HSE06 gives the (Na_Mg + N_O) complex in MgO (magnesium monoxide) (Fm3̄m, #225) (charge +1, spin 1/2, about Cs symmetry, nucleus: O with 6 Mg at 2.09 to 2.17 Å, 2.7 Å from the atom with the most spin, mean of 2 alike) (remark: this charge is never the stable one; the sign means little, as η is near 1) an oxygen-17 quadrupole coupling constant (QCC) of 0.78 MHz and a nuclear quadrupole coupling asymmetry η of 0.97.

HSE06 gives Cr_Hf in ordered Hf₀.₅Zr₀.₅O₂ (Pc, #7) (polar orthorhombic phase, Hf and Zr in alternate (001) planes, charge -1, spin 3/2, about C1 symmetry, nucleus: O with 1 Cr at 2.00 Å, 1 Hf at 2.03 Å and 1 Zr at 2.15 Å, 2.0 Å from the atom with the most spin) (remark: the sign means little, as η is near 1) an oxygen-17 quadrupole coupling constant (QCC) of 2.45 MHz and a nuclear quadrupole coupling asymmetry η of 0.94.

r2SCAN on HSE06 geometries predicts that the (Ge_Ga + Fe_Ga) complex in monoclinic gallium sesquioxide (charge 0, spin 2, on the Ga site with 4 O at a mean 1.84 Å and the Ga site with 6 O at a mean 2.00 Å, about C1 symmetry, nucleus: O with 1 Ge at 1.73 Å, 1 Ga at 1.97 Å and 1 Fe at 2.13 Å, 2.13 Å from the atom with the most spin) has an oxygen-17 quadrupole coupling constant (QCC) of -6.37 MHz and a spin density integrated over the atom's Voronoi cell of 0.043 electrons.

HSE06 gives Co on Hf's site in HfSiO4 (I41/amd) (charge -2, spin 3/2, about Cs symmetry, nucleus: O with 1 Si at 1.60 Å, 1 Co at 2.05 Å and 1 Hf at 2.16 Å, 2.05 Å from the atom with the most spin) (remark: the sign means little, as η is near 1) an oxygen-17 quadrupole coupling constant (QCC) of 2.79 MHz and a nuclear quadrupole coupling asymmetry η of 0.94.

PBEsol on HSE06 geometries gives interstitial Ta in α-Al2O3 (R-3c) (charge +2, spin 1/2, about Ci symmetry, nucleus: O with 4 Al at 1.88 to 2.20 Å and 1 Ta at 2.11 Å, 2.11 Å from the atom with the most spin, mean of 2 alike) (remark: this charge is never the stable one; the sign means little, as η is near 1) an oxygen-17 quadrupole coupling constant (QCC) of -1.11 MHz.

r2SCAN on HSE06 geometries predicts that C on O's site next to N on O's site in HfO2 (Pca21) (charge 0, spin 1/2, on the O site with 4 Hf at a mean 2.18 Å and the O site with 4 Hf at a mean 2.18 Å, about C1 symmetry, nucleus: O with 3 Hf at 2.01 to 2.26 Å, 2.59 Å from the atom with the most spin) (remark: the electron may be partly the host's own) has an oxygen-17 quadrupole coupling constant (QCC) of 1.71 MHz and a spin density integrated over the atom's Voronoi cell of 0.031 electrons.

r2SCAN on HSE06 geometries gives W_Zr in monoclinic zirconium(IV) oxide (charge 0, spin 1, about C1 symmetry, nucleus: O with 1 W at 2.02 Å and 2 Zr at 2.07 to 2.18 Å, 2.02 Å from the atom with the most spin) an oxygen-17 quadrupole coupling constant (QCC) of -2.02 MHz and a spin density integrated over the atom's Voronoi cell of 0.055 electrons.

r2SCAN on HSE06 geometries gives Ga on Si's site next to interstitial Li in alpha-quartz SiO2 (P3221) (charge -1, spin 1/2, about C1 symmetry, nucleus: O with 1 Si at 1.58 Å, 1 Li at 1.80 Å and 1 Ga at 2.11 Å, 2.11 Å from the atom with the most spin) (remark: this charge is never the stable one) an oxygen-17 quadrupole coupling constant (QCC) of -2.43 MHz and a spin density integrated over the atom's Voronoi cell of 0.139 electrons.

r2SCAN on HSE06 geometries gives Ni on Ti's site in anatase TiO2 (I41/amd) (charge +1, spin 1/2, about Cs symmetry, nucleus: O with 1 Ni at 1.88 Å and 2 Ti at 1.96 to 1.99 Å, 2.6 Å from the atom with the most spin, mean of 2 alike) (remark: a lower, rearranged state exists) an oxygen-17 quadrupole coupling constant (QCC) of -6.64 MHz and a spin density integrated over the atom's Voronoi cell of 0.030 electrons.

r2SCAN on HSE06 geometries gives Ir_Zn in wurtzite zinc monoxide (charge +1, spin 1, about Cs symmetry, nucleus: O with 4 Zn at 1.96 to 1.97 Å, 5.11 Å from the atom with the most spin, mean of 2 alike) an oxygen-17 quadrupole coupling constant (QCC) of -0.15 MHz and a spin density integrated over the atom's Voronoi cell of 0.007 electrons.